columbium (space group Im-3m), freestanding 1.17 nm (110) film, 5-layer slab at 300 K, current in the [1-1-1] direction; RPBE on rescaled r2SCAN geometries (remark: not checked against measurements); ballistic conductance per width G/W at -0.2 eV relative to the Fermi level 23.1 G₀/nm; ballistic conductance per width G/W at -0.1 eV relative to the Fermi level 21.9 G₀/nm; ballistic conductance per width G/W at +0.1 eV relative to the Fermi level 19.3 G₀/nm; ballistic conductance per width G/W at +0.2 eV relative to the Fermi level 18.4 G₀/nm
elemental rhodium (space group Fm-3m), freestanding 1.14 nm (100) film, thickness: 6 atomic layers, top-side adsorbate: ordered F at 6.9 atoms/nm², temperature: 300 K, transport direction: [001]; RPBE on rescaled r2SCAN geometries (remark: not checked against measurements); ballistic conductance per width G/W at -0.2 eV relative to the Fermi level 21.9 G₀/nm; ballistic conductance per width G/W at -0.1 eV relative to the Fermi level 21.3 G₀/nm; ballistic conductance per width G/W at +0.1 eV relative to the Fermi level 20.1 G₀/nm; ballistic conductance per width G/W at +0.2 eV relative to the Fermi level 20.2 G₀/nm
vanadium disilicide (space group P6222), freestanding 0.21 nm (0001) film, 1-atomic-layer slab, [11-20] transport direction, 300 K; RPBE on rescaled r2SCAN geometries (remark: not checked against measurements); width-normalised Sharvin conductance GSh/W 3.43 G₀/nm; conductance per unit cross-section in the ballistic limit 1.25 ×10¹⁵ S/m²; conductance per unit cross section relative to bulk in the ballistic limit 2.99; σ/σ_bulk in the constant relaxation time approximation with τ = τ_bulk 9.75; majority-spin fraction of the ballistic conductance 43 %
nickel monoaluminide (space group Pm-3m), freestanding 0.61 nm (110) film, thickness: 3 atomic layers, top-side adsorbate: ordered H at 8.6 atoms/nm², temperature: 300 K, transport direction: [1-10]; RPBE on rescaled r2SCAN geometries (remark: not checked against measurements); width-normalised Sharvin conductance GSh/W 6.24 G₀/nm; conductance per unit cross-section in the ballistic limit 0.782 ×10¹⁵ S/m²; conductance per unit cross section relative to bulk in the ballistic limit 0.785; σ/σ_bulk in the constant relaxation time approximation with τ = τ_bulk 0.578; ballistic conductance relative to the clean film along the same crystal direction 0.889
nickel monosilicide (space group Pnma), freestanding 1.67 nm (001) film, 24 atomic layers thick, terminated on each side by Si 0.59 Å above the next Ni plane before relaxation, current in the [100] direction at 300 K; RPBE on rescaled r2SCAN geometries (remark: not checked against measurements; a slightly lower magnetic state may exist); ballistic conductance per width G/W at -0.2 eV relative to the Fermi level 9.90 G₀/nm; ballistic conductance per width G/W at -0.1 eV relative to the Fermi level 10.3 G₀/nm; ballistic conductance per width G/W at +0.1 eV relative to the Fermi level 10.0 G₀/nm; ballistic conductance per width G/W at +0.2 eV relative to the Fermi level 11.7 G₀/nm
CoSi2 (space group Fm-3m), free-standing 1.23 nm thick (111) film, 12 atomic layers, both faces Si-terminated and cut 0.77 Å above the next Co layer, with 8.2 F atoms/nm² adsorbed in an ordered layer on the top face, 300 K, current along [1-21]; DFT (r2SCAN) (remark: not checked against measurements); width-normalised Sharvin conductance GSh/W 11.0 G₀/nm; conductance per unit cross-section in the ballistic limit 0.694 ×10¹⁵ S/m²; conductance per unit cross section relative to bulk in the ballistic limit 0.854; σ/σ_bulk in the constant relaxation time approximation with τ = τ_bulk 0.695; ballistic conductance relative to the clean film along the same crystal direction 0.815
scandium trialuminide (space group Pm-3m), freestanding 0.43 nm (110) film, conduction along [001] at 300 K, 3 layers of atoms, each face ending in aluminum; PBEsol on rescaled r2SCAN geometries (remark: not checked against measurements; functionals differ widely on its moments); ballistic conductance per width G/W at -0.2 eV relative to the Fermi level 3.80 G₀/nm; ballistic conductance per width G/W at -0.1 eV relative to the Fermi level 4.26 G₀/nm; ballistic conductance per width G/W at +0.1 eV relative to the Fermi level 4.02 G₀/nm; ballistic conductance per width G/W at +0.2 eV relative to the Fermi level 3.62 G₀/nm
nickel disilicide (space group Fm-3m), freestanding 2.87 nm (100) film, conduction along [001] at 300 K, 21 layers of atoms, each face ending in silicon; DFT (r2SCAN) (remark: not checked against measurements); ballistic conductance per width G/W at -0.2 eV relative to the Fermi level 17.9 G₀/nm; ballistic conductance per width G/W at -0.1 eV relative to the Fermi level 19.2 G₀/nm; ballistic conductance per width G/W at +0.1 eV relative to the Fermi level 21.5 G₀/nm; ballistic conductance per width G/W at +0.2 eV relative to the Fermi level 21.3 G₀/nm
gold (space group Fm-3m), freestanding 1.91 nm (111) film, 8-layer slab at 300 K, current in the [10-1] direction; DFT (r2SCAN) (remark: not checked against measurements); ballistic conductance per width G/W at -0.2 eV relative to the Fermi level 21.8 G₀/nm; ballistic conductance per width G/W at -0.1 eV relative to the Fermi level 21.9 G₀/nm; ballistic conductance per width G/W at +0.1 eV relative to the Fermi level 22.7 G₀/nm; ballistic conductance per width G/W at +0.2 eV relative to the Fermi level 23.0 G₀/nm
copper (space group Fm-3m), freestanding 5.01 nm (100) film, 28-layer slab at 300 K, current in the [011] direction; DFT (r2SCAN) (remark: not checked against measurements); ballistic conductance per width G/W at -0.2 eV relative to the Fermi level 73.1 G₀/nm; ballistic conductance per width G/W at -0.1 eV relative to the Fermi level 74.0 G₀/nm; ballistic conductance per width G/W at +0.1 eV relative to the Fermi level 76.2 G₀/nm; ballistic conductance per width G/W at +0.2 eV relative to the Fermi level 76.5 G₀/nm
ruthenium monoaluminide (space group Pm-3m), freestanding 2.32 nm (110) film, 11-layer slab at 300 K, current in the [1-10] direction; RPBE on rescaled r2SCAN geometries (remark: not checked against measurements; functionals differ widely on its moments); ballistic conductance per width G/W at -0.2 eV relative to the Fermi level 30.0 G₀/nm; ballistic conductance per width G/W at -0.1 eV relative to the Fermi level 28.8 G₀/nm; ballistic conductance per width G/W at +0.1 eV relative to the Fermi level 25.0 G₀/nm; ballistic conductance per width G/W at +0.2 eV relative to the Fermi level 21.3 G₀/nm
IrAl (space group Pm-3m), free-standing 0.85 nm thick (110) film, 4 atomic layers, 300 K, current along [1-10]; DFT (r2SCAN) (remark: not checked against measurements); ballistic conductance per width G/W at -0.2 eV relative to the Fermi level 7.21 G₀/nm; ballistic conductance per width G/W at -0.1 eV relative to the Fermi level 6.70 G₀/nm; ballistic conductance per width G/W at +0.1 eV relative to the Fermi level 6.02 G₀/nm; ballistic conductance per width G/W at +0.2 eV relative to the Fermi level 5.61 G₀/nm
Ir (space group Fm-3m), free-standing 1.78 nm thick (111) film, 8 atomic layers, with 7.8 H atoms/nm² adsorbed in an ordered layer on the top face, 300 K, current along [1-21]; DFT (r2SCAN) (remark: not checked against measurements); width-normalised Sharvin conductance GSh/W 33.4 G₀/nm; conductance per unit cross-section in the ballistic limit 1.45 ×10¹⁵ S/m²; conductance per unit cross section relative to bulk in the ballistic limit 0.732; σ/σ_bulk in the constant relaxation time approximation with τ = τ_bulk 0.577; ballistic conductance relative to the clean film along the same crystal direction 0.866
elemental tantalum (space group Im-3m), freestanding 0.94 nm (110) film, 4-layer slab at 300 K, current in the [1-1-1] direction; PBEsol on rescaled r2SCAN geometries (remark: not checked against measurements); ballistic conductance per width G/W at -0.2 eV relative to the Fermi level 18.7 G₀/nm; ballistic conductance per width G/W at -0.1 eV relative to the Fermi level 17.5 G₀/nm; ballistic conductance per width G/W at +0.1 eV relative to the Fermi level 15.8 G₀/nm; ballistic conductance per width G/W at +0.2 eV relative to the Fermi level 14.9 G₀/nm
PtAl (space group P213), freestanding 0.73 nm (100) film, 6-atomic-layer slab, Al/Pt termination on both sides, each cleaved 0.92 Å above the next Al/Pt layer, in-plane current along the less conductive <100> direction at 300 K; PBEsol on rescaled r2SCAN geometries (remark: not checked against measurements); ballistic conductance per width G/W at -0.2 eV relative to the Fermi level 4.12 G₀/nm; ballistic conductance per width G/W at -0.1 eV relative to the Fermi level 4.15 G₀/nm; ballistic conductance per width G/W at +0.1 eV relative to the Fermi level 4.80 G₀/nm; ballistic conductance per width G/W at +0.2 eV relative to the Fermi level 5.02 G₀/nm
moly disilicide (space group I4/mmm), freestanding 0.68 nm (110) film, thickness: 3 atomic layers, top-side adsorbate: ordered O at 5.6 atoms/nm², temperature: 300 K, transport direction: [1-10]; PBEsol on rescaled r2SCAN geometries (remark: not checked against measurements); ballistic conductance per width G/W at -0.2 eV relative to the Fermi level 3.71 G₀/nm; ballistic conductance per width G/W at -0.1 eV relative to the Fermi level 3.29 G₀/nm; ballistic conductance per width G/W at +0.1 eV relative to the Fermi level 4.02 G₀/nm; ballistic conductance per width G/W at +0.2 eV relative to the Fermi level 4.16 G₀/nm
elemental ruthenium (space group P63/mmc), freestanding 0.7 nm (10-10) film, atomic layers: 6, termination: Ru on both faces, cut 0.78 Å above the adjacent layer, top-face adsorbate: ordered Cl, 8.7 at./nm², temperature: 300 K, transport direction: [0001]; RPBE on rescaled r2SCAN geometries (remark: not checked against measurements; functionals differ widely on its moments; the adsorbed atoms are so close that they probably repel and overlap); width-normalised Sharvin conductance GSh/W 8.98 G₀/nm; conductance per unit cross-section in the ballistic limit 0.979 ×10¹⁵ S/m²; conductance per unit cross section relative to bulk in the ballistic limit 0.594; σ/σ_bulk in the constant relaxation time approximation with τ = τ_bulk 0.276; majority-spin fraction of the ballistic conductance 51 %; ballistic conductance relative to the clean film along the same crystal direction 0.736
rhodium aluminide (space group Pm-3m), freestanding 1.47 nm (110) film, 7-layer slab at 300 K, current in the [1-10] direction; PBEsol + non-self-consistent spin-orbit coupling on rescaled r2SCAN geometries (remark: not checked against measurements); ballistic conductance per width G/W at -0.2 eV relative to the Fermi level 6.87 G₀/nm; ballistic conductance per width G/W at -0.1 eV relative to the Fermi level 6.53 G₀/nm; ballistic conductance per width G/W at +0.1 eV relative to the Fermi level 6.65 G₀/nm; ballistic conductance per width G/W at +0.2 eV relative to the Fermi level 7.77 G₀/nm
niobium monoarsenide (space group I41md), freestanding 0.59 nm (001) film, thickness: 4 atomic layers, termination: asymmetric (Nb on top), top-side adsorbate: ordered Cl at 8.3 atoms/nm², temperature: 300 K, transport axis: in-plane <100> with the higher conductance; PBEsol on rescaled r2SCAN geometries (remark: not checked against measurements); ballistic conductance per width G/W at -0.2 eV relative to the Fermi level 6.10 G₀/nm; ballistic conductance per width G/W at -0.1 eV relative to the Fermi level 6.14 G₀/nm; ballistic conductance per width G/W at +0.1 eV relative to the Fermi level 5.36 G₀/nm; ballistic conductance per width G/W at +0.2 eV relative to the Fermi level 3.89 G₀/nm
molybdenum monophosphide (space group P-6m2), freestanding 1.13 nm (11-20) film, 7-layer slab at 300 K, current in the [1-100] direction; PBEsol + non-self-consistent spin-orbit coupling on rescaled r2SCAN geometries (remark: not checked against measurements; functionals differ widely on its moments); width-normalised Sharvin conductance GSh/W 3.41 G₀/nm; conductance per unit cross-section in the ballistic limit 0.235 ×10¹⁵ S/m²; conductance per unit cross section relative to bulk in the ballistic limit 0.380; σ/σ_bulk in the constant relaxation time approximation with τ = τ_bulk 0.120
tungsten monocarbide (space group P-6m2), freestanding 1.85 nm (0001) film, conduction along [11-20] at 300 K, 13 layers of atoms, each face ending in tungsten; PBEsol + non-self-consistent spin-orbit coupling on rescaled r2SCAN geometries (remark: not checked against measurements); width-normalised Sharvin conductance GSh/W 8.88 G₀/nm; conductance per unit cross-section in the ballistic limit 0.374 ×10¹⁵ S/m²; conductance per unit cross section relative to bulk in the ballistic limit 1.25; σ/σ_bulk in the constant relaxation time approximation with τ = τ_bulk 1.25
molybdenum (space group Im-3m), freestanding 3 nm (100) film, 19-layer slab at 300 K, current in the [011] direction; DFT (r2SCAN) (remark: not checked against measurements); width-normalised Sharvin conductance GSh/W 29.6 G₀/nm; conductance per unit cross-section in the ballistic limit 0.765 ×10¹⁵ S/m²; conductance per unit cross section relative to bulk in the ballistic limit 0.665; σ/σ_bulk in the constant relaxation time approximation with τ = τ_bulk 0.413
zirconium(III) nitride (space group Fm-3m), freestanding 0.46 nm (100) film, 2-layer slab at 300 K, current in the [011] direction; RPBE on rescaled r2SCAN geometries (remark: not checked against measurements); ballistic conductance per width G/W at -0.2 eV relative to the Fermi level 6.64 G₀/nm; ballistic conductance per width G/W at -0.1 eV relative to the Fermi level 7.31 G₀/nm; ballistic conductance per width G/W at +0.1 eV relative to the Fermi level 8.18 G₀/nm; ballistic conductance per width G/W at +0.2 eV relative to the Fermi level 8.56 G₀/nm
titanium disilicide (space group Fddd), freestanding 0.43 nm (001) film, slab of 2 atomic planes at 300 K, current flow parallel to [1-10], indexed with a shortest and c longest; RPBE on rescaled r2SCAN geometries (remark: not checked against measurements); ballistic conductance per width G/W at -0.2 eV relative to the Fermi level 3.66 G₀/nm; ballistic conductance per width G/W at -0.1 eV relative to the Fermi level 4.13 G₀/nm; ballistic conductance per width G/W at +0.1 eV relative to the Fermi level 4.38 G₀/nm; ballistic conductance per width G/W at +0.2 eV relative to the Fermi level 4.24 G₀/nm